{"formula": "HfO2", "sg": "Pca21", "case": "Si-F pair (Si(Hf)–F(O)), C1-symmetric defect at the 3-fold O site, q = +1", "xc": "HSE06 at r²SCAN's lattice", "mean distance from Si to 3 O neighbours (for the defect's Si) [Å]": 1.627, "bond length F-Hf (the shortest at the defect) [Å]": 2.072}
{"formula": "α-cristobalite SiO2(101) with 4.9 single Si-OH groups per nm²", "case": "reaction O-Ga(NMe2)2* + H → O-Ga(NMe2)(NMeCH2)* + H2 (hydrogen abstraction by a radical; following O-H* + Ga(NMe2)3 → O-Ga(NMe2)2* + HNMe2; the grafted Ga is bonded to one O and one OH of the surface), 1.63 nm² surface cell", "xc": "rev-vdW-DF2//r²SCAN+rVV10", "remark": "not checked against measurements", "adsorption energy before reaction (negative if bound) [eV]": -0.10, "reaction energy (from the separated reactants to the separated products) [eV]": -0.79, "reaction energy (from the separated reactants to the separated products, at the best site found) [eV]": -0.89, "reaction energy (from the separated reactants to the adsorbed products, before desorption) [eV]": -0.65}
{"formula": "Zr(C2H5)Cl3/D0_23-ZrAl3(110) (Al-terminated)", "xc": "rev-vdW-DF2", "shortest bond from adsorbate Zr to surface Al [Å]": 2.92, "shortest bond from adsorbate Zr to surface Zr [Å]": 2.98, "shortest bond from adsorbate C to surface Al [Å]": 2.21, "shortest bond from adsorbate Cl to surface Al [Å]": 2.39, "Zr-C bond length within the adsorbate [Å]": 2.48, "Zr-H bond length within the adsorbate [Å]": 2.17}
{"formula": "monoclinic ZrO2", "sg": "P21/c", "case": "Sc on Zr's site next to a vacancy of O, in its lowest form at each charge", "xc": "DFT (r2SCAN)", "remark": "the supercell may bias an open shell's anisotropy; not checked against measurements", "slope of the formation energy with tensile biaxial strain in the (001) plane (charge 0) [meV/%]": 28, "slope of the formation energy with tensile strain under uniaxial stress along [100] (charge 0) [meV/%]": -8}
{"formula": "gas-phase dissociative ionization e⁻ + CoH(iPr-amd) → CoH⁺ + iPr-amd + 2 e⁻", "case": "iPr-amd: N,N'-diisopropylacetamidinato", "xc": "r²SCAN-D4//ωB97X-D3(BJ)", "remark": "not checked against measurements", "thermochemical threshold energy at 0 K [eV]": 11.65}
{"formula": "Pt substituting for one Ru atom at a depth of 0.3 Å in Ru(10-11)", "xc": "BEEF-vdW on rescaled rev-vdW-DF2 geometries", "remark": "the same calculation in rev-vdW-DF2 missed its lab check on pure metals", "substitution energy (Pt taken from solid Pt, Ru returned to solid Ru) [eV]": -0.69, "segregation energy (from the like site 4.4 Å deep, negative if this site is favored) [eV]": -0.72}
{"formula": "Rh interstitial in a-Al3O3N", "case": "charge state q = +1, electron chemical potential at midgap, average over the cells' most stable sites", "xc": "HSE06 on r²SCAN geometries", "remark": "not checked against measurements; a learned potential made the glass", "solution energy (against a free Rh atom) [eV]": -2.36}
{"formula": "OsAl", "sg": "Pm-3m", "case": "antisite disorder, long-range order parameter 0.00, where 1 is ordered and 0 random, begun with parallel moments, atoms at rest, averaged over directions, two spin channels in parallel", "xc": "LDA + Kubo-Greenwood on PBEsol geometries", "remark": "not checked against measurements; run without spin, though such a defect may be magnetic; the lattice partly rebuilt itself on relaxing; a cell changed shape, which a film might not allow; relaxed without spin", "residual resistivity [μΩ cm]": 191}
{"formula": "2H-WSe2 (P63/mmc) containing 2.0×10²¹ cm⁻³ substitutional F_Se defects (6.25% of Se sites)", "case": "bulk layered material, dopants in the neutral charge state, periodically repeated, pristine-host r2SCAN+rVV10 cell, Cs (m) point symmetry at the dopant site, without SOC", "xc": "r²SCAN on r²SCAN+rVV10 geometries", "remark": "not checked against measurements; another form is close in energy, and other methods may prefer it", "calculated mean energy of the majority-spin impurity band in the gap (above the valence band edge) [eV]": 0.29, "calculated bottom of the majority-spin impurity band in the gap (above the valence band edge) [eV]": 0.13, "calculated top of the majority-spin impurity band in the gap (above the valence band edge) [eV]": 0.43, "filling of the majority-spin impurity band in the gap [%]": 100, "share on F of the majority-spin impurity band in the gap [%]": 6, "share on F's neighbors of the majority-spin impurity band in the gap [%]": 75}
{"formula": "amorphous In-Ga oxide (In:Ga = 2:1)", "case": "In atom (bonded to 5 O; 3.55 Å from the defect) at an O vacancy holding one H (charge -1; as H on metal; the missing O was bonded to 2 In and 1 Ga; nearest metals Ga at 1.9 Å, In at 2.2 Å, In at 2.3 Å, In at 3.0 Å and In at 3.6 Å)", "xc": "DFT (r2SCAN)", "remark": "such values missed their lab check, which had only other elements; a learned potential made the glass; it may ionize in a larger cell; metals trap two of the electrons, and in HSE06 such forms are almost never as stable as charge +1; includes a lasting rearrangement of the glass", "quadrupole coupling C_Q of ¹¹⁵In [MHz]": 248, "field-gradient asymmetry η": 0.45}
{"formula": "aqueous conversion of [Sc(C3H2O4)2(H2O)2]⁻ (octahedral, singlet, ligand bound by 4 carboxyl O) to [Sc(C3H2O4)2(H2O)3]⁻ (pentagonal bipyramidal, singlet, ligand bound by 4 carboxyl O)", "case": "balanced by liquid water; ligand, in any protonation state: malonate", "xc": "ωB97M-V/SMD//B3LYP-D4 with 12 explicit outer waters and a learned potential's vibrations", "remark": "not checked against measurements; unsure by about 10 kJ/mol", "standard Gibbs energy change at 25 °C [kJ/mol]": 4.0}
{"formula": "Li segregated at the Σ5 (210)[001] symmetric tilt grain boundary in bcc Mo", "case": "area per solute atom of 0.89 nm²", "xc": "RPBE", "remark": "only its sign in r2SCAN was checked against measurements", "Rice-Wang change in the work of separation per solute atom (negative if embrittling) (solute at its most stable site on either fracture surface) [eV]": -1.77}
{"formula": "Al at the Σ11 (113)[1-10] symmetric tilt grain boundary in fcc Au", "case": "one solute atom per 0.71 nm²", "xc": "DFT-PBEsol", "remark": "only its sign in r2SCAN was checked against measurements; a lower, rearranged form isn't counted", "Rice-Wang change in the work of separation per solute atom (negative if embrittling) (solute left where the cleavage finds it) [eV]": 0.96}
{"formula": "the aqueous cleavage of the Zr-O bond of Zr(OH)3-OZr(OH)3 (a cluster model of ZrO2) by H3PO4", "case": "no further explicit waters, etchant at 1 mol/L, a path on which the metal first binds the new group", "xc": "ωB97M-V/C-PCM//B3LYP-D4", "remark": "this method missed its lab check; includes the metal's uptake of water; the metal may hold too few waters; forms with a further bridge, which can be much lower, were left out", "Gibbs energy of the reactant complex relative to the separated reactants (25 °C) [kJ/mol]": 0.3, "Gibbs energy of the first intermediate relative to the separated reactants (with the bond whole and a new group other than water on the metal, 25 °C) [kJ/mol]": -11.3, "Gibbs energy of the second intermediate relative to the separated reactants (with the bond whole and a new group other than water on the metal, 25 °C) [kJ/mol]": -55.8, "Gibbs energy of the third transition state relative to the separated reactants (H transfer, 25 °C) [kJ/mol]": -14.0, "Gibbs energy of the third intermediate relative to the separated reactants (with the bond whole and a new group other than water on the metal, 25 °C) [kJ/mol]": -31.3, "Gibbs energy of the fourth transition state relative to the separated reactants (Zr-O forms, 25 °C) [kJ/mol]": -13.2}
{"formula": "Y diffusion along the Σ5 (210)[001] symmetric tilt grain boundary in fcc Rh", "xc": "DFT (r2SCAN)", "remark": "this method missed its lab check", "segregation energy from its most stable site in bulk Rh (negative if bound) [eV]": -2.02}
{"formula": "splitting of SiH3CH3* into CH3* and SiH3* on the silicon-terminated (10-12) face of TaSi2 already carrying 15.7 adsorbed fluorine atoms per square nanometer", "case": "surface cell area 1.53 nm²", "xc": "harmonic transition-state theory on rev-vdW-DF2", "remark": "this method missed its lab check on clean surfaces' barriers; the surface itself rearranges; the layer rearranges into a lower form than its reference; the layer has a lower arrangement that the search missed; the barrier may be too high, as the path starts above the reactants' lowest state; counts from the reactant's rearranged layer; the top may be too high, as its layer is in a higher form than the reactant's; the search may have missed a lower arrangement of the layer; may include a further rebuilding of the surface", "log10 of the forward rate constant in s⁻¹ (200 °C)": -5.6, "log10 of the forward rate constant in s⁻¹ (300 °C)": -2.5, "log10 of the forward rate constant in s⁻¹ (400 °C)": -0.4}
{"formula": "amorphous SnO2", "case": "reaction Sn-O + CH3OH → Sn-OCH3 + H-O of one molecule with one Sn-O bond, at one 1.92 Å bond picked for a low transition state, with the attacked Sn bonded to 6 O, and the leaving O to 2 Sn at an angle of 140° to the bond", "xc": "PBE0-D3(BJ) on r²SCAN+rVV10 geometries", "remark": "not checked against measurements; a learned potential made the glass; other bonds change too; the search is unsure in glasses with a metal", "energy of the molecule beside the bond before it reacts (relative to the free gas and the empty glass) [eV]": 0.45}
{"formula": "pristine CuO(111) surface", "case": "reaction CuCl2* + NH3(g) → CuCl2(NH3)* at a top Cu atom (originally bonded to 3 O), 1.39 nm² surface cell", "xc": "HSE06-D3(BJ)//r²SCAN+rVV10", "remark": "not checked against measurements; a state may be metastable; r2SCAN+rVV10 distorts this crystal's cell", "reaction energy of the ligand's uptake [eV]": 0.10}
{"formula": "amorphous InGaO_x (In/Ga = 1/5)", "case": "O atom (bonded to 3 Ga; 3.16 Å from the defect) at an O vacancy (charge 0; the missing O was bonded to 3 Ga; nearest metals Ga at 1.5 Å, Ga at 1.6 Å, Ga at 2.3 Å, In at 3.5 Å and Ga at 3.7 Å)", "xc": "LAK on r²SCAN geometries", "remark": "such values missed their lab check; a learned potential made the glass", "quadrupole coupling C_Q of ¹⁷O [MHz]": 4.40}
{"formula": "a-MgSiO3", "case": "reaction Mg-O + H2 → Mg-H + H-O of one molecule with one Mg-O bond, one 2.02 Å Mg–O bond selected for low product energy, attacked Mg with 5 O neighbours, leaving O with 1 Si and 2 Mg neighbours at 91° and 137° to the bond", "xc": "PBE0-D3(BJ) on r²SCAN+rVV10 geometries", "remark": "not checked against measurements; a learned potential made the glass; other bonds change too; the search is unsure in glasses with a metal; counted from a lower form of the glass", "energy of the molecule beside the bond before it reacts (relative to the free gas and the empty glass) [eV]": -0.03}
{"formula": "In3AlAs4", "sg": "P-43m", "case": "Sr on Al's site, an ordered alloy", "xc": "r²SCAN+rVV10", "Bader charge of the Sr atom (defect charge -1) [e]": 1.42}
{"formula": "Ta2N", "sg": "P-31m", "case": "C migration by the interstitial mechanism, at rest C takes a site of N and pushes that atom out, at the highest saddle for diffusion within the (001) plane, C next to 4 Ta", "xc": "DFT (r2SCAN)", "remark": "rough, from a coarse k-mesh", "relaxation volume [Å³]": 6.5}
{"formula": "missing As atom near the Al2O3/In0.5Ga0.5As(001) interface, As-terminated on the In0.5Ga0.5As side", "case": "interface 1 (Al2O3 on the upper As-terminated (001) face of In0.5Ga0.5As), 6.8 Å into In0.5Ga0.5As, bonded to 2 Ga + 2 In", "xc": "hybrid DFT (HSE06)", "remark": "one site in one model; one charge is only metastable; the defect moves or rebonds away from this site; not converged with the cell's size; this method missed its lab check", "transition level above valence band of In0.5Ga0.5As (-1/-3) [eV]": 0.91, "transition level below conduction band of In0.5Ga0.5As (-1/-3) [eV]": -0.39, "transition level above valence band of amorphous Al2O3 (-1/-3) [eV]": 4.97, "transition level below conduction band of amorphous Al2O3 (-1/-3) [eV]": 0.46}
{"formula": "Si0.25Ge0.75(001)-2×1 (clean)", "case": "band of the Si-H stretch of SiH bonded to two Ge and Si (one mode per cell) at the reacting site after the step SiH3CH3(g) → SiH2CH3* + H* (at the two atoms of one dimer (bare Si and bare Si)), cell area 2.5 nm²", "xc": "rev-vdW-DF2", "remark": "not checked against measurements; the product may have lower forms", "infrared intensity (per cell, field normal to the surface) [km/mol]": 14}